Calculated properties

BiGaS<sub>3</sub>Se<sub>2</sub>Sn<sub>2</sub> (space group Cm) by DFT-PBEsol -> onset of strong absorption (10 per μm) 1.427 eV, reflectance at 589 nm 50.36 %, refractive index at 589 nm 4.602, extinction coefficient at 589 nm 2.387, refractive index at 193 nm 1.291, extinction coefficient at 193 nm 1.949
GeO<sub>3</sub>Ti (space group P4mm) by DFT (r2SCAN) -> onset of strong absorption (10 per μm) 3.146 eV, reflectance at 589 nm 19.53 %, refractive index at 589 nm 2.584, extinction coefficient at 589 nm 0.000, refractive index at 193 nm 2.715, extinction coefficient at 193 nm 1.432
MgCdZnSe3 (space group P63mc), at 6 GPa by DFT (r2SCAN) -> onset of strong absorption (10 per μm) 3.513 eV, reflectance at 589 nm 20.23 %, refractive index at 589 nm 2.631, extinction coefficient at 589 nm 0.095, refractive index at 193 nm 2.450, extinction coefficient at 193 nm 1.601
AuO<sub>8</sub>P<sub>3</sub> (space group C2/m) by DD-r²SCANH -> onset of strong absorption (10 per μm) 8.877 eV, reflectance at 589 nm 5.136 %, refractive index at 589 nm 1.586, extinction coefficient at 589 nm 0.000, refractive index at 193 nm 1.706, extinction coefficient at 193 nm 0.000
Cs2InH4F (space group P4/mmm) by hybrid DFT (HSE06) -> onset of strong absorption (10 per μm) 4.871 eV, reflectance at 589 nm 6.438 %, refractive index at 589 nm 1.680, extinction coefficient at 589 nm 0.000, refractive index at 193 nm 1.705, extinction coefficient at 193 nm 0.560
ordered CuBS<sub>1.5</sub>Se<sub>0.5</sub> (space group Pc) by AM05+U -> onset of strong absorption (10 per μm) 3.151 eV, reflectance at 589 nm 27.21 %, refractive index at 589 nm 3.181, extinction coefficient at 589 nm 0.001, refractive index at 193 nm 2.194, extinction coefficient at 193 nm 1.697
CSi (space group P3m1) by DFT (LDA) -> onset of strong absorption (10 per μm) 4.566 eV, reflectance at 589 nm 22.43 %, refractive index at 589 nm 2.800, extinction coefficient at 589 nm 0.000, refractive index at 193 nm 3.950, extinction coefficient at 193 nm 1.880; vs experiment: CSi (phase not stated): refractive index 2.68
KMoO<sub>6</sub>Os (space group P312), in the unit cell of KCrOsO<sub>6</sub> by DFT (r2SCAN) -> onset of strong absorption (10 per μm) 1.759 eV, reflectance at 589 nm 20.76 %, refractive index at 589 nm 1.952, extinction coefficient at 589 nm 1.067, refractive index at 193 nm 1.902, extinction coefficient at 193 nm 0.507
AgF<sub>6</sub>Rb<sub>2</sub>Y (space group Fm-3m), in the unit cell of Rb<sub>2</sub>KYF<sub>6</sub> by DFT-PBEsol -> onset of strong absorption (10 per μm) 5.631 eV, reflectance at 589 nm 4.652 %, refractive index at 589 nm 1.550, extinction coefficient at 589 nm 0.000, refractive index at 193 nm 1.850, extinction coefficient at 193 nm 0.221
HfMgO<sub>6</sub>Pb<sub>2</sub> (space group F-43m) by hybrid DFT (HSE06) -> onset of strong absorption (10 per μm) 4.542 eV, reflectance at 589 nm 13.75 %, refractive index at 589 nm 2.179, extinction coefficient at 589 nm 0.000, refractive index at 193 nm 2.451, extinction coefficient at 193 nm 1.470
Y6WO12 (space group R-3) by DD-RSH-CAM -> onset of strong absorption (10 per μm) 5.950 eV, reflectance at 589 nm 10.47 %, refractive index at 589 nm 1.956, extinction coefficient at 589 nm 0.000, refractive index at 193 nm 2.616, extinction coefficient at 193 nm 0.752
S (space group P-1), P = 1 GPa by TM -> onset of strong absorption (10 per μm) 2.637 eV, reflectance at 589 nm 23.74 %, refractive index at 589 nm 2.901, extinction coefficient at 589 nm 0.008, refractive index at 193 nm 2.009, extinction coefficient at 193 nm 0.931; vs experiment: S (orthorhombic, Fddd) at ambient pressure: refractive index 2.04 (at 589 nm)
OSr<sub>2</sub>Te (space group P4/nmm), P = 2 GPa by MS2 -> onset of strong absorption (10 per μm) 3.350 eV, reflectance at 589 nm 17.61 %, refractive index at 589 nm 2.446, extinction coefficient at 589 nm 0.001, refractive index at 193 nm 1.942, extinction coefficient at 193 nm 1.697
Br<sub>6</sub>K<sub>2</sub>LiSc (space group P4/mcc) by hybrid DFT (HSE06) -> onset of strong absorption (10 per μm) 4.037 eV, reflectance at 589 nm 9.317 %, refractive index at 589 nm 1.879, extinction coefficient at 589 nm 0.000, refractive index at 193 nm 1.729, extinction coefficient at 193 nm 0.361
MgPbP2 (space group I-42d), +2.4% uniaxial strain along [001] by DFT-PBEsol -> onset of strong absorption (10 per μm) 1.252 eV, reflectance at 589 nm 35.84 %, refractive index at 589 nm 3.291, extinction coefficient at 589 nm 1.451, refractive index at 193 nm 1.342, extinction coefficient at 193 nm 2.346
Fr2NaLiSe2 (space group P-4m2), +3% uniaxial strain along [100], other dimensions held by DFT-PBEsol -> onset of strong absorption (10 per μm) 3.055 eV, reflectance at 589 nm 19.07 %, refractive index at 589 nm 2.529, extinction coefficient at 589 nm 0.214, refractive index at 193 nm 1.343, extinction coefficient at 193 nm 1.371
high-pressure clinoenstatite (MgO<sub>3</sub>Si) (space group C2/c), (100) biaxial strain, ε = +2% by DFT (r2SCAN) (remark: doubtful) -> onset of strong absorption (10 per μm) 7.155 eV
ordered Ba<sub>0.5</sub>Sr<sub>0.5</sub>O<sub>2</sub> (space group C2/m), P = 16 GPa by evGW@r²SCAN -> onset of strong absorption (10 per μm) 9.085 eV, reflectance at 589 nm 8.983 %, refractive index at 589 nm 1.856, extinction coefficient at 589 nm 0.000, refractive index at 193 nm 2.091, extinction coefficient at 193 nm 0.010
BeMg<sub>2</sub>SeTe<sub>2</sub> (space group Imm2), (010) in-plane biaxial strain of +2.4%, no out-of-plane cell relaxation by HSEsol -> onset of strong absorption (10 per μm) 4.122 eV, reflectance at 589 nm 17.92 %, refractive index at 589 nm 2.468, extinction coefficient at 589 nm 0.000, refractive index at 193 nm 2.090, extinction coefficient at 193 nm 2.383
AgAsF<sub>4</sub> (space group P4/mmm) by hybrid DFT (HSE06) -> onset of strong absorption (10 per μm) 5.644 eV, reflectance at 589 nm 8.111 %, refractive index at 589 nm 1.796, extinction coefficient at 589 nm 0.000, refractive index at 193 nm 2.500, extinction coefficient at 193 nm 0.944
FNa<sub>3</sub>S (space group Pm-3m) by GW (G0W0@r²SCAN) -> onset of strong absorption (10 per μm) 5.573 eV, reflectance at 589 nm 6.812 %, refractive index at 589 nm 1.706, extinction coefficient at 589 nm 0.000, refractive index at 193 nm 2.172, extinction coefficient at 193 nm 0.345
BiO<sub>4</sub>Sc (space group Cmmm), (010) biaxial strain, ε = +1% by SCAN -> onset of strong absorption (10 per μm) 2.329 eV, reflectance at 589 nm 19.66 %, refractive index at 589 nm 2.531, extinction coefficient at 589 nm 0.366, refractive index at 193 nm 2.424, extinction coefficient at 193 nm 1.505
CdCu<sub>2</sub>Se<sub>4</sub>Si (space group I-42m) by PBE0 -> onset of strong absorption (10 per μm) 3.214 eV, reflectance at 589 nm 23.50 %, refractive index at 589 nm 2.881, extinction coefficient at 589 nm 0.026, refractive index at 193 nm 2.456, extinction coefficient at 193 nm 1.436
Al<sub>4</sub>In<sub>2</sub>PSb<sub>5</sub> (space group P3m1), in the unit cell of In<sub>2</sub>Ga<sub>4</sub>PSb<sub>5</sub> by hybrid DFT (HSE06) -> onset of strong absorption (10 per μm) 2.556 eV, reflectance at 589 nm 33.62 %, refractive index at 589 nm 3.749, extinction coefficient at 589 nm 0.196, refractive index at 193 nm 1.027, extinction coefficient at 193 nm 2.492